crystal  system  method  remark  insertion energy of the intact molecule from the gas phase to a site beside the bond in the empty glass [eV]
a-SiCN:H with 39 at.% H (modeled as Si36N22C28H54)  reaction Si-C + H2 → Si-H + H-C of one molecule with one Si-C bond, at one 1.85 Å bond picked as typical, with the attacked Si bonded to 1 H, 1 N and 2 C, and the leaving C to 1 H and 3 Si at angles of 106°, 110° and 116° to the bond  r²SCAN+rVV10  not checked against measurements; the glass is a bond-switching model  -0.10
OSG (SiCOH) with a Si-CH2-Si to Si-O-Si ratio of 1:3 (Si32C16O48H32 cell)  reaction Si-C + H2 → Si-H + H-C of one molecule with one Si-C bond, at one 1.86 Å bond picked for a low transition state, with the attacked Si bonded to 1 O and 3 C, and the leaving C to 2 H and 2 Si at angles of 99°, 107° and 132° to the bond  rev-vdW-DF2 on r²SCAN+rVV10 geometries  not checked against measurements; the glass is a bond-switching model  0.03
amorphous organosilicate dielectric (SiCOH) averaging 0.67 methyl groups per silicon atom (simulated as Si27C18O45H54)  reaction Si-CH3 + H2O → Si-OH + CH4 of one molecule with one Si-CH3 bond, at one 1.84 Å bond picked as typical, with the attacked Si bonded to 3 O and 1 C, and the leaving C to 3 H and 1 Si at angles of 110°, 111° and 111° to the bond  r²SCAN+rVV10  not checked against measurements; the glass is a bond-switching model  -0.39
a-SiOₓ (x = 1.75, Si40O70 model)  reaction Si-O + HF → Si-F + H-O of one molecule with one Si-O bond, at one 1.62 Å bond picked as typical, with the attacked Si bonded to 4 O, and the leaving O to 2 Si at an angle of 125° to the bond  rev-vdW-DF2 on r²SCAN+rVV10 geometries  not checked against measurements; the glass is a bond-switching model  -0.39
PSG with a 1:8 P:Si atomic ratio (modeled as Si32P4O74)  reaction P=O + NH3 → P(NH2)-OH of one molecule with one P=O bond, at one 1.45 Å bond picked as typical, with the attacked P bonded to 4 O, and the double bond's O to 1 P  PBE0-D3(BJ) on r²SCAN+rVV10 geometries  not checked against measurements; the glass is a bond-switching model  -0.41
amorphous hydrogenated silicon nitride (SiN:H) with 20 atomic percent hydrogen (simulation cell Si44N62H26)  reaction Si-H + H2O → Si-OH + H2 of one molecule with one Si-H bond, at one 1.48 Å bond picked as typical, with the attacked Si bonded to H at 1.48, N at 1.73, N at 1.74 and N at 1.81 Å, and the leaving H to 1 Si  r²SCAN on r²SCAN+rVV10 geometries  not checked against measurements; the glass is a bond-switching model  -0.47
borophosphosilicate glass with three B and two P to 14 Si (modelled as Si28B6P4O75)  reaction Si-O + H2O → Si-OH + H-O of one molecule with one Si-O bond, at one 1.61 Å bond picked as typical, with the attacked Si bonded to 4 O, and the leaving O to 2 Si at an angle of 144° to the bond  r²SCAN on r²SCAN+rVV10 geometries  not checked against measurements; the glass is a bond-switching model; other bonds change too  -0.61
F-doped silicon oxide (SiOF) with 7 at.% F (amorphous Si36F8O68 model)  reaction Si-O + HF → Si-F + H-O of one molecule with one Si-O bond, at one 1.63 Å bond picked as typical, with the attacked Si bonded to 4 O, and the leaving O to 2 Si at an angle of 130° to the bond  r²SCAN on r²SCAN+rVV10 geometries  not checked against measurements; the glass is a bond-switching model  0.16
hydrogenated amorphous SiC with 42 atomic percent hydrogen (simulated as Si40C44H60)  reaction Si-H + HF → Si-F + H2 of one molecule with one Si-H bond, at one 1.49 Å bond picked for a low transition state, with the attacked Si bonded to H at 1.49, C at 1.86, C at 1.90 and C at 1.92 Å, and the leaving H to 1 Si  r²SCAN+rVV10  not checked against measurements; the glass is a bond-switching model  -0.42
Si28B24N54C8H10 model of amorphous SiBCN with 8 at.% hydrogen  reaction B-N + H2O → B-OH + H-N of one molecule with one B-N bond, at one 1.51 Å bond picked as typical, with the attacked B bonded to 2 N and 1 C, and the leaving N to 1 B and 2 Si at angles of 124° and 140° to the bond  r²SCAN+rVV10  not checked against measurements; the glass is a bond-switching model; this glass's gap and easiest reactions may be those of defects  -0.57
Si40O40N18C10H14 model of amorphous SiOCN with 11 at.% hydrogen  reaction Si-N + HCl → Si-Cl + H-N of one molecule with one Si-N bond, at one 1.72 Å bond picked as typical, with the attacked Si bonded to 2 O and 2 N, and the leaving N to 3 Si at angles of 122° and 127° to the bond  r²SCAN on r²SCAN+rVV10 geometries  not checked against measurements; the glass is a bond-switching model  0.84
a-As2Se3  reaction As-As + H2O → As-OH + H-As of one molecule with one As-As bond, at one 2.52 Å bond picked for a low transition state, with the attacked As bonded to 2 Se and 1 As, and the leaving As to 2 Se and 1 As at angles of 86° and 96° to the bond  r²SCAN on r²SCAN+rVV10 geometries  not checked against measurements; a learned potential made the glass; includes a lasting rearrangement of the glass  0.70
a-SiO2  reaction Si-O + H2S → Si-SH + H-O of one molecule with one Si-O bond, at one 1.63 Å bond picked for a low transition state, with the attacked Si bonded to 4 O, and the leaving O to 2 Si at an angle of 117° to the bond  r²SCAN+rVV10  not checked against measurements; a learned potential made the glass  -0.28
amorphous SiO2 (OH/Si = 1/6, modeled as Si36O75H6)  reaction Si-OH + HF → Si-F + H2O of one molecule with one Si-OH bond, at one 1.62 Å bond picked for a low transition state, with the attacked Si bonded to 4 O, and the leaving O to 1 H and 1 Si at an angle of 122° to the bond  r²SCAN+rVV10  not checked against measurements; the glass is a bond-switching model; counted from a lower form of the glass  -0.54
amorphous silicon oxycarbide with 9% C and no H (modelled as Si42C10O64)  reaction Si-C + H2O → Si-OH + H-C of one molecule with one Si-C bond, at one 1.87 Å bond picked as typical, with the attacked Si bonded to 2 O and 2 C, and the leaving C to 4 Si at angles of 101°, 105° and 127° to the bond  rev-vdW-DF2 on r²SCAN+rVV10 geometries  not checked against measurements; the glass is a bond-switching model  0.17
BSG oxide with a 4:15 B-to-Si atomic ratio (simulation cell Si30B8O72)  reaction B-O + NH3 → B-NH2 + H-O of one molecule with one B-O bond, at one 1.37 Å bond picked for a low transition state, with the attacked B bonded to 3 O, and the leaving O to 1 B and 1 Si at an angle of 124° to the bond  rev-vdW-DF2 on r²SCAN+rVV10 geometries  not checked against measurements; the glass is a bond-switching model  -0.97
a-Y2Si2O7  reaction Si-O + H2O → Si-OH + H-O of one molecule with one Si-O bond, at one 1.7 Å bond picked for a low product, with the attacked Si bonded to 4 O, and the leaving O to 2 Si and 1 Y at angles of 128° and 139° to the bond  PBE0-D3(BJ) on r²SCAN+rVV10 geometries  not checked against measurements; a learned potential made the glass; other bonds change too; the search is unsure in glasses with a metal  -0.24
a-SiOₓ (x = 1.5, Si44O66 model)  reaction Si-Si + HF → Si-F + H-Si of one molecule with one Si-Si bond, at one 2.42 Å bond picked for a low transition state, with the attacked Si bonded to 2 O and 2 Si, and the leaving Si to 2 O and 2 Si at angles of 101°, 105° and 125° to the bond  PBE0-D3(BJ) on r²SCAN+rVV10 geometries  not checked against measurements; the glass is a bond-switching model  -0.34
a-Si2N2O  reaction Si-N + NH3 → Si-NH2 + H-N of one molecule with one Si-N bond, at one 1.87 Å bond picked for a low product, with the attacked Si bonded to 1 O and 3 N, and the leaving N to 3 Si at angles of 89° and 153° to the bond  r²SCAN+rVV10  not checked against measurements; a learned potential made the glass  -0.50
a-Hf2Si2O5N2  reaction Si-O + HF → Si-F + H-O of one molecule with one Si-O bond, at one 1.64 Å bond picked for a low transition state and for a low product, with the attacked Si bonded to 3 O and 1 N, and the leaving O to 1 Si and 2 Hf at angles of 90° and 138° to the bond  PBE0-D3(BJ) on r²SCAN+rVV10 geometries  not checked against measurements; a learned potential made the glass; the search is unsure in glasses with a metal  -0.48